DFT results

| Formula | Space group | Method | Remark | Result |
|---|---|---|---|---|
| InScAl6N8 | P3m1 | PET-MAD-S 1.6 (machine-learned potential) | - | bulk modulus B 176 GPa |
| Ba2Cd2O2SeTe | P3m1 | r²SCAN+D3(BJ) | - | average electron effective mass 0.24 m₀ |
| LaYCN2O2 | P3m1 | TASK | doubtful | hole eff. mass (directional harmonic avg.) 1.974 m₀ |
| MgZnGeSe2S2 | C2 | DFT (r2SCAN) | - | bulk modulus B 41 GPa |